With rev-vdW-DF2, we obtain for the reaction chain-C6* → CCCCC* + C* on Si-terminated tetragonal MoSi2(112) (chain-C6: a chain of bare carbon atoms) (remark: this method missed its lab check; the surface itself rearranges; only an estimate, as no saddle converged) an activation energy from the adsorbed reactant of 1.91 eV.

Calculations on the isolated neutral Xe–Tl diatomic system (state: lowest found, ratio: interaction energy / unscreened nuclear repulsion energy) with scalar-relativistic r²SCAN (remark: not checked against measurements) yield a Coulomb screening function at an internuclear distance of 0.4 Å of 0.0586, a Coulomb screening function at an internuclear distance of 0.45 Å of 0.0463, a Coulomb screening function at an internuclear distance of 0.5 Å of 0.0375, a Coulomb screening function at an internuclear distance of 0.6 Å of 0.0253, a Coulomb screening function at an internuclear distance of 0.7 Å of 0.0172 and a Coulomb screening function at an internuclear distance of 0.8 Å of 0.0120.

Calculations on gaseous GeH3(CF3) (name: (trifluoromethyl)germane) with B2GP-PLYP-D3(BJ)//ωB97X-D3(BJ) (remark: not checked against measurements; the ion is at best metastable) yield an adiabatic electron affinity (EA_a) of -0.42 eV and a vertical detachment energy of the anion of 1.54 eV.

With ωB97X-D3(BJ), we obtain for gaseous MoOF2⁻ (doublet, anion of: difluorooxomolybdenum) a harmonic frequency 1 of 6 (lowest to highest) of 156 cm⁻¹, a harmonic frequency 2 of 6 (lowest to highest) of 181 cm⁻¹, a harmonic frequency 3 of 6 (lowest to highest) of 201 cm⁻¹, a harmonic frequency 4 of 6 (lowest to highest) of 555 cm⁻¹, a harmonic frequency 5 of 6 (lowest to highest) of 570 cm⁻¹ and a harmonic frequency 6 of 6 (lowest to highest) of 1026 cm⁻¹.